Simulation summary

Compound; Space group; Theory; Result
IrRuSr₂Si₂; P4̄m2; r2SCAN meta-GGA; "mean Bader basin volume (Sr) 25.6 Å³; mean Bader basin volume (Ru) 19.9 Å³; mean Bader basin volume (Ir) 23.9 Å³; mean Bader basin volume (Si) 26.6 Å³"
KSnSbTe3; P21/m; r2SCAN+rVV10; "mean Bader basin volume (K) 23.2 Å³; mean Bader basin volume (Sn) 27.3 Å³; mean Bader basin volume (Sb) 24.6 Å³; mean Bader basin volume (Te) 45.9 Å³"
Os₂EuP₂; I4/mmm; r2SCAN meta-GGA; "mean Bader basin volume (Eu) 18.8 Å³; mean Bader basin volume (Os) 18.0 Å³; mean Bader basin volume (P) 16.7 Å³"
Sc8SiSe4S3; R-3m; r2SCAN meta-GGA; "mean Bader basin volume (Sc) 11.2 Å³; mean Bader basin volume (Si) 28.6 Å³; mean Bader basin volume (Se) 29.0 Å³; mean Bader basin volume (S) 25.4 Å³"
Co₁₅Cr₂Sc₂; R3̄m; r2SCAN meta-GGA; "mean Bader basin volume (Sc) 10.8 Å³; mean Bader basin volume (Cr) 11.0 Å³; mean Bader basin volume (Co) 12.7 Å³"
Cu₃RhMg₄; P4/mmm; r2SCAN meta-GGA; "mean Bader basin volume (Mg) 5.6 Å³; mean Bader basin volume (Rh) 29.2 Å³; mean Bader basin volume (Cu) 22.9 Å³"
MoVAlO₆; P4₂nm; r2SCAN+U; "mean Bader basin volume (Al) 3.2 Å³; mean Bader basin volume (V) 6.9 Å³; mean Bader basin volume (Mo) 9.2 Å³; mean Bader basin volume (O) 11.7 Å³"
SnCaI₄; C2/m; r2SCAN+rVV10; "mean Bader basin volume (Ca) 14.6 Å³; mean Bader basin volume (Sn) 25.1 Å³; mean Bader basin volume (I) 50.5 Å³"